process Mo(O)₂(OH)(OMo(O)₂(OH)) + H₂O → Mo(O)₂(OH)₂ + Mo(O)₂(OH)₂ under aqueous conditions, purely implicit solvation in pure water, undissociated molecules at 1 M by LC-ωPBE-D3(BJ)/SMD//B3LYP-D4 (remark: checked against only a few measurements) → Gibbs energy of reaction at 25 °C 6.6 kJ/mol
process CH₃C(O)OOH + SiH(OSiH₃)₃ → CH₃COOH + Si(OH)(OSiH₃)₃ in the aqueous phase, purely implicit solvation in pure water, undissociated molecules at 1 M by r²SCAN-D4/SMD//B3LYP-D4 (remark: checked against only a few measurements) → Gibbs energy of reaction at 25 °C -435.1 kJ/mol